Computed values

NaCl-type CsF (at 1 GPa) was studied in WC, where its electron band mass equals 0.40 m0.